Pb2SnS3, (100) surface slab, thickness ≈ 8 Å, indexed as {110} in the underlying cubic cell, Zn substituted for the outermost Pb
functional: rVV10
ionization energy: 5.10 eV

CaTiO3 [R-3], (10-11) surface, 13.1 Å film
functional: HSE
ionization energy: 6.00 eV

Co8Cu [No. 139]
functional: BEEF-vdW
density of states within about 0.2 eV of the Fermi level: 1.059 states/eV per atom
spin polarisation near the Fermi level: -71.92 %
largest spin moment on one atom: 1.658 μB

Au8Ag3Al2 [No. 65]
functional: r²SCAN
volume: 18.5 Å³/atom

RhNiAl2, (110) surface slab, t ≈ 12 Å, outermost Al atoms replaced with Ti
functional: GGA-PBEsol
work function: 4.49 eV

In2Ga3AsSb4 [No. 44], neutral In antisite on the Sb site (site 3 of 4), 30-atom supercell, referenced to the pure elements
functional: PET-OMat-S (machine-learned potential)
defect formation energy: 1.18 eV

Ag4MnCoAl2S8 [No. 5]
functional: r²SCAN
density of states within about 0.4 eV of the Fermi level: 0.430 states/eV per atom
spin polarisation near the Fermi level: 44.91 %
largest spin moment on one atom: 4.026 μB
energy of mixing from Ag2MnAlS4 and Ag2CoAlS4 in the I-4 structure: 1.629 meV/atom

(0 0 1)-oriented BaCrO4 surface [No. 63], slab thickness = 4.0 Å
functional: r²SCAN
electron affinity: 3.95 eV